Q: What does r2SCAN molecular dynamics give for the Ga knock-on in GaSb (gallium antimonide) (F-43m, #216) (bonded to 4 Sb, 144-atom cell at 0 K, kicked about 3° off [110], 38° from pointing at a bonded neighbour, on a line that passes 0.2 Å from the Ga atom 4.3 Å ahead, one trajectory after a recoil of 8.29 eV)?
A: The recoil atom kinetic energy after 5.19 fs is 8.05 eV, the recoil atom kinetic energy after 7.57 fs is 7.78 eV, the recoil atom kinetic energy after 12.48 fs is 6.95 eV, the recoil atom kinetic energy after 17.72 fs is 5.80 eV, the recoil atom kinetic energy after 26.6 fs is 4.36 eV and the recoil atom kinetic energy after 39.79 fs is 4.11 eV.

Task: estimate the r2SCAN molecular dynamics result for the S knock-on in WS2 (tungsten disulfide) (2H polytype, bonded to 3 W, 150-atom cell at 0 K, at r2SCAN+rVV10's lattice, kicked along [-1 0.24 0.76 0.03], 38° from pointing at a bonded neighbour, on a line that passes 0.9 Å from the S atom 3.0 Å ahead, one trajectory after a recoil of 20.6 eV).
Answer: recoil atom kinetic energy after 39.47 fs 7.45 eV, recoil atom kinetic energy after 61.55 fs 1.22 eV, recoil atom kinetic energy after 90.28 fs 0.90 eV, recoil atom kinetic energy after 133.09 fs 0.20 eV, recoil atom kinetic energy after 199.65 fs 0.11 eV and recoil atom kinetic energy after 295.62 fs 0.35 eV

Task: estimate the r2SCAN molecular dynamics result for the Si knock-on in Si2N2O (disilicon dinitride oxide) (sinoite structure, axes c < b < a, bonded to 3 N and 1 O, 200-atom cell at 0 K, kicked about 3° off [010], 31° from pointing at a bonded neighbour, on a line that passes 0.9 Å from the N atom 1.5 Å ahead, one trajectory after a recoil of 51.4 eV).
Answer: recoil atom kinetic energy after 415.72 fs 0.27 eV and recoil atom kinetic energy after 622.09 fs 0.00 eV

Task: estimate the r2SCAN molecular dynamics result for the O knock-on in InGaZnO4 (IGZO) (layered, Ga/Zn-ordered structure, axes b < a < c, bonded to 1 Ga and 3 In, 182-atom cell at 0 K, kicked about 3° off [010], 43° from pointing at a bonded neighbour, on a line that passes 0.2 Å from the O atom 3.3 Å ahead, one trajectory after a recoil of 15.7 eV) (remark: may be off, as a trajectory didn't conserve energy well).
Answer: recoil atom kinetic energy after 27.36 fs 4.03 eV, recoil atom kinetic energy after 42.33 fs 2.17 eV, recoil atom kinetic energy after 62.83 fs 0.14 eV, recoil atom kinetic energy after 93.12 fs 0.19 eV, recoil atom kinetic energy after 141.31 fs 0.10 eV and recoil atom kinetic energy after 210.94 fs 0.42 eV

Task: estimate the r2SCAN molecular dynamics result for a recoiling Al atom in AlSb (F-43m) (bonded to 4 Sb, 144-atom cell at 0 K, kicked about 3° off [-1-1-1], 68° from pointing at a bonded neighbour, on a line that passes 2.3 Å from the Sb atom 4.6 Å ahead, one trajectory after a recoil of 24.8 eV).
Answer: recoil atom kinetic energy after 406.33 fs 0.01 eV, recoil atom kinetic energy after 606.57 fs 0.25 eV, recoil atom kinetic energy after 912.96 fs 0.18 eV and recoil atom kinetic energy after 1365.85 fs 0.08 eV

Q: What does r2SCAN molecular dynamics give for the In knock-on in InP (indium phosphide) (F-43m, #216) (bonded to 4 P, 144-atom cell at 0 K, kicked along [0.27 -0.77 1], 48° from pointing at a bonded neighbour, on a line that passes 1.0 Å from the In atom 4.0 Å ahead, one trajectory after a recoil of 15.7 eV)?
A: The recoil atom kinetic energy after 73.48 fs is 3.20 eV, the recoil atom kinetic energy after 113.64 fs is 1.18 eV, the recoil atom kinetic energy after 169.66 fs is 0.49 eV, the recoil atom kinetic energy after 247.92 fs is 0.12 eV, the recoil atom kinetic energy after 373.36 fs is 0.23 eV and the recoil atom kinetic energy after 561.2 fs is 0.35 eV.

Q: What does r2SCAN molecular dynamics give for the Ga knock-on in GaN (gallium nitride) (P6_3mc, #186) (wurtzite structure, bonded to 4 N, 192-atom cell at 0 K, kicked about 3° off [10-10], 59° from pointing at a bonded neighbour, on a line that passes 0.6 Å from the N atom 3.7 Å ahead, one trajectory after a recoil of 51.4 eV)?
A: The recoil atom kinetic energy after 57.77 fs is 3.83 eV, the recoil atom kinetic energy after 87.71 fs is 0.19 eV, the recoil atom kinetic energy after 129.51 fs is 0.39 eV, the recoil atom kinetic energy after 195.94 fs is 0.81 eV, the recoil atom kinetic energy after 291.35 fs is 0.36 eV and the recoil atom kinetic energy after 434.03 fs is 0.19 eV.

Task: estimate the r2SCAN molecular dynamics result for the P knock-on in GaP (gallium phosphide) (F-43m, #216) (bonded to 4 Ga, 144-atom cell at 0 K, kicked about 3° off [111], 68° from pointing at a bonded neighbour, on a line that passes 2.0 Å from the Ga atom 4.0 Å ahead, one trajectory after a recoil of 11.9 eV).
Answer: recoil atom kinetic energy after 38.09 fs 2.25 eV, recoil atom kinetic energy after 57.17 fs 0.85 eV, recoil atom kinetic energy after 87.17 fs 0.67 eV, recoil atom kinetic energy after 128.91 fs 0.22 eV, recoil atom kinetic energy after 196.74 fs 0.12 eV and recoil atom kinetic energy after 290.66 fs 0.14 eV

Task: estimate the r2SCAN molecular dynamics result for a recoiling W atom in WSe2 (2H polytype, bonded to 6 Se, 150-atom cell at 0 K, at r2SCAN+rVV10's lattice, kicked along [-1 0.52 0.48 0.11], 36° from pointing at a bonded neighbour, on a line that passes 0.9 Å from the W atom 3.2 Å ahead, one trajectory after a recoil of 51.4 eV).
Answer: recoil atom kinetic energy after 1058.43 fs 0.08 eV